DFT results

Formula; Space group; System; Functional; Remark; Result
cubic ruthenium monosilicide (RuSi); Pm-3m; additional atom of titanium, in a Si site, the original Si pushed off it; r²SCAN; -; "local magnetic moment on Ti 0 μB; Ω_rel 27.8 Å^3; shortest Ti-Ru interatomic distance 2.60 Å; shortest Ti-Si interatomic distance 2.71 Å"
N on O's site near the interface of amorphous HfO2 on amorphous In3GaZn2O8; -; 0.5 Å into the amorphous HfO2 from interface 1, at a site bonded to 2 Hf + 1 In + 1 Zn, Fermi level at the VBM of amorphous In3GaZn2O8, against N2 molecules and O2 molecules; HSE; "one site in one model; not converged with the cell's size; not checked against measurements"; ΔEf, charge state +2 2.08 eV